First-principles data

crystal & space group & system & functional & remark & result \\
\hline
RbAgC2 & P4/mmm & arsenic-on-carbon substitution, 1/16 substitution & mBEEF & - & net spin magnetic moment per cell 1 Bohr magnetons; maximum site-projected spin moment 0.321 Bohr magnetons \\
TlAsTe2 & R3m & - & PET-OMat-S (machine-learned potential) & - & lowest zone-center optical phonon frequency (negative if imaginary) 40.38 1/cm \\
SrAu2SiTe3Se & P1 & - & HSE06 & - & volume 32 Å³/atom \\
Pb4SnS2Se3 & Cm & (010) surface, 8.5 Å thick layer & r2SCAN & - & nearest-neighbor distance averaged over all atoms 2.757 angstrom; slab thickness between the outermost nuclei 6.789 angstrom; shortest interatomic contact 2.635 angstrom \\
LiAg2PSe4 & I-42m & - & PET-OMAD-S (machine-learned potential) & - & elastic stiffness constant C44 17.65 GPa; maximum zone-centre vibrational frequency of the computational cell 390.4 1/cm; alloy formation enthalpy from the I-42m parent compounds Li3PSe4 and Ag3PSe4 -0.350 meV/atom; polycrystalline Poisson's ratio ν (Hill average) 0.375; longitudinal sound velocity vl (polycrystalline) 3.392 km s⁻¹; polycrystalline transverse sound velocity 1.518 km s⁻¹ \\
Nb2Cr3Fe & R-3m & Ta substituting for Nb, 1 in 8 & SOGGA & doubtful: it includes the strain energy of another functional's geometry & substitution energy E_sub -0.2 eV \\
Be4SeTe3 & P-4m2 & arsenic-on-selenium substitution, 1/8 substitution & TPSS & doubtful: it includes the strain energy of another functional's geometry & substitution energy E_sub 2.0 eV \\
Mg2AgInSe4 & Cm & (010) surface, 10.6 Å film & HSE06 & - & computed bandgap 1.9 eV \\
Ni5SiSe2 & - & neutral nickel antisite on the selenium site in a sheet, 32-atom simulation cell & r2SCAN+rVV10 & doubtful: the moment doesn't fit the electron count, so bands are partly filled on this k-mesh & computed HOMO-LUMO gap 0.000 eV \\
CdHgZnS3 & P2_1 & (100) surface, 12.0 Å thick layer & Stillinger-Weber (force field) & - & E_surf 0.8 J/m2 \\
Ca3ZnAl3Ge2 & P-62m & (10-10) surface, 6.0 Å thick layer & r2SCAN & - & computed bandgap 0.0 eV \\
Zr3NiIrPdAl3 & P-6 & - & r2SCAN & - & volume 17 Å³/atom \\